Calculated properties

Cu3ZnV4O14 (space group P1), gap: HSE06, wavelength: 589, thickness: 500 by r2SCAN+U with independent particles and HSE06's gap => spread of the absorption onset energy E_onset between polarisations 0.09 eV, abs. coeff. (589 nm) 0.00 per μm, photovoltaic efficiency limit for an absorber thickness of 500 nm 0.7 %, high-frequency dielectric constant ε_∞ in the independent-particle approximation 4.24, Abbe no. 18.5
monoclinic Gd2MoO6 (space group C2/c, monoclinic) by r2SCAN+U with independent particles and r2SCAN+U's gap => spread of the absorption onset energy E_onset between polarisations 0.09 eV, high-frequency dielectric constant ε_∞ in the independent-particle approximation 5.12, abs. coeff. (589 nm) 0.00 per μm, photovoltaic efficiency limit for an absorber thickness of 30 nm 1.2 %